Calculated properties

one Ti atom on free-standing monolayer 1H-MoTe2 with one Te vacancy in the upper face | HSE06+rVV10 on r²SCAN+rVV10 geometries (remark: not checked against measurements; from below, a trap on the path costs more to leave; leaving the opening costs more) | through-sheet diffusion barrier from above, starting at the landing site 2.81 eV
bare In0.5Ga0.5As(110), C atom (bonded to 3 H and O) of intact adsorbed MeOH, coverage 0.69 per nm² | r²SCAN on r²SCAN+rVV10 geometries (remark: the alloy is an ordered stand-in) | atoms-in-molecules (AIM) charge on C in the ground state 0.44 e
F on O's site in amorphous Ga-Zn oxide (Ga:Zn = 1:2), at an O site originally bonded to Zn at 1.95 Å, Zn at 1.97 Å, Zn at 2.00 Å, Zn at 2.02 Å | r2SCAN (remark: a learned potential made the glass; not checked against measurements; one site in one model; includes a lasting rearrangement of the glass) | O vacancy filling energy relative to ½F2 (q = 0 empty, q = +1 filled, EF at the CBM, negative if exothermic) -5.31 eV | O vacancy filling energy relative to ½F2 (q = +2 empty, q = +1 filled, EF at the CBM, negative if exothermic) -5.27 eV
amorphous phase of In-Ga-Zn-O with 2:1:1 cation stoichiometry, 18 Zn atoms, melt-quench model no. 8, without defects | r²SCAN with semicore states (remark: such values missed their lab check; a learned potential made the glass) | avg. ⁶⁷Zn QCC magnitude (C_Q, all sites) 22.8 MHz | ⟨abs(C_Q)⟩ of ⁶⁷Zn over the 14 sites with 4 Zn–O bonds each 22.9 MHz | ⟨abs(C_Q)⟩ of ⁶⁷Zn over the 3 sites with 5 Zn–O bonds each 27.2 MHz
SrF2 in Fm-3m, CaF2 prototype, tensile axis ∥ [110], all other σij = 0 | r2SCAN (remark: past the first instability in r2SCAN) | lateral strain ε_lat parallel to [001] at 30% axial extension -1.8 % | lateral strain ε_lat parallel to [001] at 32.5% axial extension -1.6 %
gaseous SiF3(NHtBu), name: (tert-butylamino)trifluorosilane | G0W0@ωB97X-D3(BJ)//ωB97X-D3(BJ) | electron binding energy of occupied level 19, numbered downward from the highest with degenerate levels taken together 20.0 eV
decomposition of surface-bound Al(CH2CHCH2)(C2H5) to surface-bound Al(C2H5) and CH2CHCH2 on aluminum-terminated Ni2Al3(10-11) | harmonic transition-state theory on rev-vdW-DF2 (remark: this method missed its lab check on barriers; the saddle has no imaginary mode on a rigid slab) | log10(kf/s⁻¹) at 200 °C 12.1 | log10(kf/s⁻¹) at 300 °C 12.2 | log10(kf/s⁻¹) at 400 °C 12.3 | log10 kb (s⁻¹ per site, unit coverages) at 300 °C 7.4
polar Pca2₁ HfO2 with cation-site fractions of 3.12% Y and 3.12% P, cell and ions relaxed to zero stress, single Hf30YPO64 SQS cell | HSE06 (remark: not checked against measurements) | lattice constant a 5.263 Å | cell parameter b 5.043 Å | lattice constant c 5.083 Å
Al3Sc in Pm-3m, L12 structure, in compression along [110], other stresses relaxed | r2SCAN | length of the most stretched Al–Al bond at 10% compressive strain 2.929 Å | length of the most stretched Al–Al bond at 12% compressive strain 2.941 Å | length of the most stretched Al–Al bond at 14% compressive strain 2.960 Å | length of the most stretched Al–Al bond at 16% compressive strain 2.964 Å
bare Al(111), band of the antisymmetric Al-O stretch of O bonded to three Al (mixed with the Al-O stretch of O bonded to Al and Mo; the higher in wavenumber of 2 such; one mode per cell) at the reacting site after the step MoO2Cl2 → MoOCl2* + O*, 1.1 nm² cell | rev-vdW-DF2 (remark: the product may have lower forms) | avg. bond length (stretching bonds) 1.844 Å
adsorbed SiH2I2 on NiSi(111) (mixed Ni/Si termination, PF3 precoverage 2.6 nm⁻²), surface cell area 1.16 nm² | RPBE//rev-vdW-DF2 (remark: the same calculation in rev-vdW-DF2 missed its lab check on clean surfaces; it may split as it lands; an adsorbed state may be short-lived) | ΔΔE_ads vs. clean surface (positive = weaker binding) 0.14 eV
wurtzite GaN, Ir(i) defect, charge 0, spin 1/2, about Cs symmetry, nucleus: Ga with 4 N at 1.91 to 2.06 Å and 1 Ir at 2.43 Å, 2.43 Å from the atom with the most spin, mean of 2 alike | PBEsol on HSE06 geometries (remark: the sign means little, as η is near 1) | ⁶⁹Ga nuclear quadrupole coupling eQV_zz/h 26.9 MHz
GaAs in F-43m, B on Ga's site at the Ga core of the 30° Shockley partial, Burgers vector 1/6⟨112⟩, line along ⟨110⟩, glide plane (111), core structure: glide set, with its core atoms paired along the line, one defect per 16.0 Å of line | r2SCAN | nearest-neighbour distance of B in the bulk, charge state 0 2.17 Å | Löwdin charge of B in the bulk, charge state 0 -0.37 e | relaxation volume Ω_rel in the bulk for charge state 0 -21.4 Å³
reaction Ni(CH3)Cl* + H* → NiCl* + CH4* on Al-terminated NiAl(100) | harmonic transition-state theory on r²SCAN+rVV10//rev-vdW-DF2 (remark: the same calculation in rev-vdW-DF2 missed its lab check on barriers) | 200 °C forward rate constant per site at unit coverages, log10(k/s⁻¹) 1.0 | 300 °C forward rate constant per site at unit coverages, log10(k/s⁻¹) 3.2 | 400 °C forward rate constant per site at unit coverages, log10(k/s⁻¹) 4.8 | log10 kb (s⁻¹ per site, unit coverages) at 300 °C 7.3
interstitial silicon beneath the stepped Mo(321) surface, Si in its lowest-energy position at 2.15–4.3 Å depth, 1.8 atoms nm⁻² | BEEF-vdW on rescaled rev-vdW-DF2 geometries (remark: the same calculation in rev-vdW-DF2 missed its lab check on pure metals; metastable, as a structure with a displaced host atom lies over 1 eV lower) | absorption energy (Si taken from solid Si, negative if exothermic) 5.04 eV | E_rel with respect to Si_ads 6.53 eV
intermediate in the aqueous cleavage of the Si-H bond of SiH2(SiH3)-H (a cluster model of silicon) by F⁻ with NH4⁺, 3 further explicit waters, etchant at 1 mol/L, its parts already together, associative path; at this point: adduct | ωB97M-V/SMD//B3LYP-D4 | Si-H WBO (bond to leaving group) 0.92 | q_IAO(central Si) 0.54 e | IAO charge on the leaving H -0.18 e | Si–F Wiberg index for the newly created bond 0.24